First-principles data

When an O atom (bonded to 3 Ga; 3.18 Å from the defect) at an O vacancy (charge 0; the missing O was bonded to 2 Ga and 1 Zn; nearest metals Ga at 1.5 Å, Ga at 1.5 Å, Zn at 2.3 Å, Ga at 2.9 Å and Ga at 3.3 Å) in amorphous oxide of Ga and Zn in the atomic ratio 2:1 is calculated with r²SCAN (remark: not checked against measurements; a learned potential made the glass; with the core hole its sign may differ), the initial-state contribution to the O 1s binding energy shift from the average over O atoms in the defect-free film is 0.58 eV and the O 1s binding energy shift in the initial-state approximation, relative to the same atom without the defect is 0.04 eV.
We ran r²SCAN on an O atom (bonded to 3 Ga; 3.95 Å from the defect) at interstitial H (charge +1; as a hydroxyl; nearest metals Ga at 2.4 Å, Ga at 2.4 Å, Ga at 2.8 Å, Ga at 3.0 Å and Ga at 3.1 Å) in amorphous Ga-Zn oxide (Ga:Zn = 5:1) (remark: not checked against measurements; a learned potential made the glass; without the cell's charged background, about 0.2 eV higher per unit of positive charge; with the core hole its sign may differ) and found that its initial-state contribution to the O 1s binding energy shift from the average over O atoms in the defect-free film is 0.14 eV and its O 1s binding energy shift in the initial-state approximation, relative to the same atom without the defect is 0.31 eV.
We ran r²SCAN on an O atom (bonded to 1 In and 2 Ga; 3.56 Å from the defect) at interstitial H (charge -1; as a hydroxyl; nearest metals Ga at 2.6 Å, In at 2.7 Å, Ga at 2.8 Å, Ga at 2.9 Å and Ga at 3.2 Å) in amorphous oxide of In and Ga in the atomic ratio 1:5 (remark: not checked against measurements; a learned potential made the glass; metals trap two of the electrons, and in HSE06 such forms are almost never as stable as charge +1; includes a lasting rearrangement of the glass; without the cell's charged background, about 0.2 eV higher per unit of positive charge; with the core hole its sign may differ) and found that its initial-state contribution to the O 1s binding energy shift from the average over O atoms in the defect-free film is -0.62 eV and its O 1s binding energy shift in the initial-state approximation, relative to the same atom without the defect is 0.00 eV.
When an O atom (neighbours Ga at 1.98 Å (which has 4 O), Ga at 2.08 Å (5 O), In at 2.24 Å (5 O), In at 2.29 Å (5 O); 2.19 Å from the defect) at an O vacancy (charge +2; the missing O was bonded to 2 In and 1 Ga; nearest metals In at 2.3 Å, Ga at 2.3 Å, In at 2.4 Å, Ga at 3.2 Å and In at 3.4 Å) in amorphous oxide of In and Ga in the atomic ratio 3:1 is calculated with r²SCAN (remark: not checked against measurements; a learned potential made the glass; includes a lasting rearrangement of the glass; without the cell's charged background, about 0.2 eV higher per unit of positive charge; with the core hole its sign may differ), the initial-state contribution to the O 1s binding energy shift from the average over O atoms in the defect-free film is 0.68 eV and the O 1s binding energy shift in the initial-state approximation, relative to the same atom without the defect is 0.86 eV.
When an O atom (bonded to 3 In and 1 Zn; 2.59 Å from the defect) at interstitial H (charge +1; as a hydroxyl; nearest metals In at 2.5 Å, In at 2.6 Å, In at 2.7 Å, In at 2.8 Å and In at 3.2 Å) in amorphous oxide of In and Zn in the atomic ratio 5:1 is calculated with r²SCAN (remark: not checked against measurements; a learned potential made the glass; without the cell's charged background, about 0.2 eV higher per unit of positive charge; with the core hole its sign may differ), the initial-state contribution to the O 1s binding energy shift from the average over O atoms in the defect-free film is 0.66 eV and the O 1s binding energy shift in the initial-state approximation, relative to the same atom without the defect is 0.41 eV.
When an O atom (bonded to 1 In, 1 Ga and 1 Zn; 2.92 Å from the defect) at an O vacancy holding one H (charge +1; as H on metal; the missing O was bonded to 2 Ga and 1 Zn; nearest metals Ga at 1.7 Å, Zn at 2.2 Å, Ga at 2.9 Å, Ga at 3.0 Å and Zn at 3.3 Å) in amorphous indium gallium zinc oxide with an atomic ratio of In:Ga:Zn = 1:2:1 is calculated with r²SCAN (remark: not checked against measurements; a learned potential made the glass; includes a lasting rearrangement of the glass; without the cell's charged background, about 0.2 eV higher per unit of positive charge; with the core hole its sign may differ), the initial-state contribution to the O 1s binding energy shift from the average over O atoms in the defect-free film is 0.25 eV and the O 1s binding energy shift in the initial-state approximation, relative to the same atom without the defect is -0.11 eV.
We ran r²SCAN on an O atom (bonded to 3 In; 2.92 Å from the defect) at interstitial H (charge -1; as a hydroxyl; nearest metals In at 2.7 Å, In at 2.7 Å, In at 2.7 Å, In at 2.8 Å and Ga at 3.1 Å) in amorphous indium gallium zinc oxide with an atomic ratio of In:Ga:Zn = 3:1:1 (remark: not checked against measurements; a learned potential made the glass; metals trap two of the electrons, and in HSE06 such forms are almost never as stable as charge +1; includes a lasting rearrangement of the glass; without the cell's charged background, about 0.2 eV higher per unit of positive charge; with the core hole its sign may differ) and found that its initial-state contribution to the O 1s binding energy shift from the average over O atoms in the defect-free film is -0.06 eV and its O 1s binding energy shift in the initial-state approximation, relative to the same atom without the defect is -0.02 eV.
When an O atom (bonded to 3 Zn; 3.21 Å from the defect) at interstitial H (charge -1; as H on metal; nearest metals Zn at 1.6 Å, Ga at 2.9 Å, Zn at 3.0 Å, Zn at 3.2 Å and Ga at 3.4 Å) in amorphous Ga-Zn oxide (Ga:Zn = 1:2) is calculated with r²SCAN (remark: not checked against measurements; a learned potential made the glass; usually not the lowest form at this charge; without the cell's charged background, about 0.2 eV higher per unit of positive charge; with the core hole its sign may differ), the initial-state contribution to the O 1s binding energy shift from the average over O atoms in the defect-free film is -0.57 eV and the O 1s binding energy shift in the initial-state approximation, relative to the same atom without the defect is -0.32 eV.
We ran r²SCAN on an O atom (bonded to 2 Ga and 2 Zn; 3.54 Å from the defect) at an O vacancy with one H 3.0 Å away (charge -1; as H on metal; the missing O was bonded to 1 In, 1 Ga and 1 Zn; the metals nearest to the vacant site are Zn at 1.6 Å, In at 2.0 Å, Ga at 2.5 Å, Zn at 3.1 Å and Zn at 3.5 Å) in amorphous InGaZnO4 generated with a cooling rate of 270 K/ps (remark: not checked against measurements; a learned potential made the glass; it may ionize in a larger cell; metals trap two of the electrons, and in HSE06 such forms are almost never as stable as charge +1; includes a lasting rearrangement of the glass; without the cell's charged background, about 0.2 eV higher per unit of positive charge; with the core hole its sign may differ) and found that its initial-state contribution to the O 1s binding energy shift from the average over O atoms in the defect-free film is 0.35 eV and its O 1s binding energy shift in the initial-state approximation, relative to the same atom without the defect is -0.04 eV.
When an O atom (bonded to 4 Zn; 3.85 Å from the defect) at interstitial H (charge +1; as a hydroxyl; nearest metals Zn at 2.3 Å, Ga at 2.5 Å, Ga at 2.6 Å, Zn at 2.7 Å and Ga at 3.1 Å) in amorphous In-Ga-Zn oxide (In:Ga:Zn = 1:3:6) is calculated with r²SCAN (remark: not checked against measurements; a learned potential made the glass; without the cell's charged background, about 0.2 eV higher per unit of positive charge; with the core hole its sign may differ), the initial-state contribution to the O 1s binding energy shift from the average over O atoms in the defect-free film is 0.10 eV and the O 1s binding energy shift in the initial-state approximation, relative to the same atom without the defect is 0.19 eV.
We ran r²SCAN on an O atom (bonded to 1 In and 3 Zn; 3.19 Å from the defect) at interstitial H (charge -1; as a hydroxyl; nearest metals Zn at 2.4 Å, Zn at 2.5 Å, In at 2.9 Å, Zn at 3.0 Å and In at 3.1 Å) in amorphous oxide of In and Zn in the atomic ratio 1:2 (remark: not checked against measurements; a learned potential made the glass; it may ionize in a larger cell; metals trap two of the electrons, and in HSE06 such forms are almost never as stable as charge +1; includes a lasting rearrangement of the glass; without the cell's charged background, about 0.2 eV higher per unit of positive charge; with the core hole its sign may differ) and found that its initial-state contribution to the O 1s binding energy shift from the average over O atoms in the defect-free film is 0.26 eV and its O 1s binding energy shift in the initial-state approximation, relative to the same atom without the defect is 0.52 eV.
We ran r²SCAN on an O atom (bonded to 3 In; 3.84 Å from the defect) at an O vacancy (charge 0; the missing O was bonded to 4 In; nearest metals In at 1.7 Å, In at 2.0 Å, In at 2.3 Å, In at 2.7 Å and In at 3.4 Å) in amorphous In2O3 (remark: not checked against measurements; a learned potential made the glass; with the core hole its sign may differ) and found that its initial-state contribution to the O 1s binding energy shift from the average over O atoms in the defect-free film is 0.21 eV and its O 1s binding energy shift in the initial-state approximation, relative to the same atom without the defect is 0.17 eV.
We ran r²SCAN on an O atom (bonded to 2 In and 2 Ga; to 1 In and 2 Ga without the defect; 3.46 Å from the defect) at an O vacancy (charge +2; the missing O was bonded to 2 In and 1 Ga; nearest metals In at 2.3 Å, Ga at 2.7 Å, In at 2.8 Å, Ga at 3.1 Å and Ga at 3.3 Å) in amorphous indium gallium zinc oxide with an atomic ratio of In:Ga:Zn = 1:4:1 (remark: not checked against measurements; a learned potential made the glass; without the cell's charged background, about 0.2 eV higher per unit of positive charge; with the core hole its sign may differ) and found that its initial-state contribution to the O 1s binding energy shift from the average over O atoms in the defect-free film is 0.42 eV and its O 1s binding energy shift in the initial-state approximation, relative to the same atom without the defect is 0.04 eV.
When an O atom (bonded to 2 In and 1 Ga; 3.70 Å from the defect) at an O vacancy holding one H (charge +1; as H on metal; the missing O was bonded to 1 In and 2 Ga; nearest metals Ga at 1.6 Å, In at 2.1 Å, Ga at 2.1 Å, In at 3.5 Å and Ga at 3.7 Å) in amorphous oxide of In and Ga in the atomic ratio 1:1 is calculated with r²SCAN (remark: not checked against measurements; a learned potential made the glass; without the cell's charged background, about 0.2 eV higher per unit of positive charge; with the core hole its sign may differ), the initial-state contribution to the O 1s binding energy shift from the average over O atoms in the defect-free film is -0.20 eV and the O 1s binding energy shift in the initial-state approximation, relative to the same atom without the defect is 0.09 eV.
When an O atom (bonded to 1 Ga and 2 Zn; 3.27 Å from the defect) at an O vacancy (charge +2; the missing O was bonded to 3 Ga; nearest metals Ga at 1.8 Å, Ga at 1.8 Å, Ga at 2.3 Å, Zn at 3.3 Å and Zn at 3.4 Å) in amorphous oxide of Ga and Zn in the atomic ratio 1:1 is calculated with r²SCAN (remark: not checked against measurements; a learned potential made the glass; includes a lasting rearrangement of the glass; without the cell's charged background, about 0.2 eV higher per unit of positive charge; with the core hole its sign may differ), the initial-state contribution to the O 1s binding energy shift from the average over O atoms in the defect-free film is -0.27 eV and the O 1s binding energy shift in the initial-state approximation, relative to the same atom without the defect is -0.08 eV.
We ran r²SCAN on an O atom (bonded to 2 In and 2 Ga; 2.75 Å from the defect) at an O vacancy (charge 0; the missing O was bonded to 1 In and 2 Ga; nearest metals Ga at 1.5 Å, In at 1.9 Å, Ga at 2.2 Å, Ga at 3.4 Å and Ga at 3.5 Å) in amorphous indium gallium zinc oxide with an atomic ratio of In:Ga:Zn = 3:2:1 (remark: not checked against measurements; a learned potential made the glass; with the core hole its sign may differ) and found that its initial-state contribution to the O 1s binding energy shift from the average over O atoms in the defect-free film is 0.14 eV and its O 1s binding energy shift in the initial-state approximation, relative to the same atom without the defect is -0.28 eV.
When an O atom (bonded to 1 In and 2 Ga; 3.40 Å from the defect) at an O vacancy (charge +2; the missing O was bonded to 2 Ga and 1 Zn; nearest metals Ga at 2.0 Å, Zn at 2.1 Å, Zn at 2.7 Å, Ga at 3.2 Å and Ga at 3.2 Å) in amorphous indium gallium zinc oxide with an atomic ratio of In:Ga:Zn = 2:3:1 is calculated with r²SCAN (remark: not checked against measurements; a learned potential made the glass; includes a lasting rearrangement of the glass; without the cell's charged background, about 0.2 eV higher per unit of positive charge; with the core hole its sign may differ), the initial-state contribution to the O 1s binding energy shift from the average over O atoms in the defect-free film is 0.35 eV and the O 1s binding energy shift in the initial-state approximation, relative to the same atom without the defect is -0.04 eV.
We ran r²SCAN on an O atom (bonded to 1 In and 2 Ga; 2.76 Å from the defect) at an O vacancy holding one H (charge +1; as H on metal; the missing O was bonded to 2 In and 1 Ga; nearest metals Ga at 1.9 Å, In at 2.1 Å, In at 2.7 Å, In at 3.3 Å and In at 3.5 Å) in amorphous oxide of In and Ga in the atomic ratio 2:1 (remark: not checked against measurements; a learned potential made the glass; without the cell's charged background, about 0.2 eV higher per unit of positive charge; with the core hole its sign may differ) and found that its initial-state contribution to the O 1s binding energy shift from the average over O atoms in the defect-free film is 0.31 eV and its O 1s binding energy shift in the initial-state approximation, relative to the same atom without the defect is 0.11 eV.
We ran r²SCAN on an O atom (bonded to 3 In and 1 Zn; 3.46 Å from the defect) at an O vacancy (charge +2; the missing O was bonded to 1 In and 3 Zn; nearest metals Zn at 1.8 Å, Zn at 2.0 Å, In at 2.7 Å, Zn at 2.7 Å and In at 3.3 Å) in amorphous oxide of In and Zn in the atomic ratio 2:1 (remark: not checked against measurements; a learned potential made the glass; without the cell's charged background, about 0.2 eV higher per unit of positive charge; with the core hole its sign may differ) and found that its initial-state contribution to the O 1s binding energy shift from the average over O atoms in the defect-free film is 0.14 eV and its O 1s binding energy shift in the initial-state approximation, relative to the same atom without the defect is 0.20 eV.
When an O atom (bonded to 1 In, 1 Ga and 1 Zn; 3.86 Å from the defect) at an O vacancy (charge +2; the missing O was bonded to 1 In and 2 Ga; nearest metals Ga at 1.7 Å, Ga at 2.2 Å, In at 2.3 Å, Zn at 3.1 Å and In at 3.3 Å) in amorphous indium gallium zinc oxide with an atomic ratio of In:Ga:Zn = 2:1:1 is calculated with r²SCAN (remark: not checked against measurements; a learned potential made the glass; includes a lasting rearrangement of the glass; without the cell's charged background, about 0.2 eV higher per unit of positive charge; with the core hole its sign may differ), the initial-state contribution to the O 1s binding energy shift from the average over O atoms in the defect-free film is -0.02 eV and the O 1s binding energy shift in the initial-state approximation, relative to the same atom without the defect is 0.10 eV.
We ran r²SCAN on an O atom (bonded to 2 In and 2 Zn; 2.60 Å from the defect) at an O vacancy holding one H (charge -1; as H on metal; the missing O was bonded to 1 In and 3 Zn; nearest metals In at 1.6 Å, Zn at 2.0 Å, Zn at 2.0 Å, Zn at 2.2 Å and Zn at 3.1 Å) in amorphous indium gallium zinc oxide with an atomic ratio of In:Ga:Zn = 2:1:3 (remark: not checked against measurements; a learned potential made the glass; it may ionize in a larger cell; metals trap two of the electrons, and in HSE06 such forms are almost never as stable as charge +1; without the cell's charged background, about 0.2 eV higher per unit of positive charge; with the core hole its sign may differ) and found that its initial-state contribution to the O 1s binding energy shift from the average over O atoms in the defect-free film is -0.17 eV and its O 1s binding energy shift in the initial-state approximation, relative to the same atom without the defect is -0.33 eV.
When an O atom (bonded to 1 In and 2 Ga; 2.88 Å from the defect) at an O vacancy (charge +2; the missing O was bonded to 3 Ga; nearest metals Ga at 1.9 Å, Ga at 2.1 Å, Ga at 2.4 Å, Ga at 3.3 Å and Ga at 3.3 Å) in amorphous In-Ga-Zn oxide (In:Ga:Zn = 1:3:2) is calculated with r²SCAN (remark: not checked against measurements; a learned potential made the glass; includes a lasting rearrangement of the glass; without the cell's charged background, about 0.2 eV higher per unit of positive charge; with the core hole its sign may differ), the initial-state contribution to the O 1s binding energy shift from the average over O atoms in the defect-free film is 0.20 eV and the O 1s binding energy shift in the initial-state approximation, relative to the same atom without the defect is -0.26 eV.
When an O atom (neighbours Ga at 1.93 Å (which has 5 O), Zn at 2.02 Å (5 O), Ga at 2.05 Å (5 O), In at 2.20 Å (5 O); 2.44 Å from the defect) at interstitial H (charge -1; as H on metal; nearest metals Zn at 1.8 Å, Ga at 1.8 Å, Zn at 2.2 Å, Zn at 2.5 Å and Zn at 2.7 Å) in amorphous indium gallium zinc oxide with an atomic ratio of In:Ga:Zn = 1:1:4 is calculated with r²SCAN (remark: not checked against measurements; a learned potential made the glass; usually not the lowest form at this charge; without the cell's charged background, about 0.2 eV higher per unit of positive charge; with the core hole its sign may differ), the initial-state contribution to the O 1s binding energy shift from the average over O atoms in the defect-free film is -0.40 eV and the O 1s binding energy shift in the initial-state approximation, relative to the same atom without the defect is -0.27 eV.
When an O atom (bonded to 1 In and 2 Ga; 3.79 Å from the defect) at interstitial H (charge -1; as a hydroxyl; nearest metals Ga at 2.5 Å, Ga at 2.6 Å, In at 2.9 Å, In at 3.1 Å and Ga at 3.3 Å) in amorphous oxide of In and Ga in the atomic ratio 1:2 is calculated with r²SCAN (remark: not checked against measurements; a learned potential made the glass; it may ionize in a larger cell; metals trap two of the electrons, and in HSE06 such forms are almost never as stable as charge +1; without the cell's charged background, about 0.2 eV higher per unit of positive charge; with the core hole its sign may differ), the initial-state contribution to the O 1s binding energy shift from the average over O atoms in the defect-free film is 0.31 eV and the O 1s binding energy shift in the initial-state approximation, relative to the same atom without the defect is 0.32 eV.